Computed values

boundary diffusion of Al along the Σ13 (510)[001] symmetric tilt GB in body-centered cubic Mo by r2SCAN (remark: this method missed its lab check) -> segregation energy relative to the most stable site in bulk Mo (negative = favourable) -0.30 eV
Al diffusion along the coincidence-site-lattice interface between Mo(110) and Ta-terminated WC-structured TaN(0001), matched at 15:14 surface cells, rotated by 0.4°, TaN strained by 1.4% and -0.7% by PBEsol (remark: the same calculation in r2SCAN missed its lab check; an idealized interface) -> segregation energy relative to the most stable site in bulk Mo (negative = favourable) -0.14 eV
O diffusion along the coincidence interface of Mo(110) with TiN(001), matched at 12:10 surface cells, rotated by 26.2°, TiN strained by -1.9% and -4.1% by RPBE (remark: the same calculation in r2SCAN missed its lab check; an idealized interface) -> segregation energy relative to the most stable site in bulk Mo (negative = favourable) -2.46 eV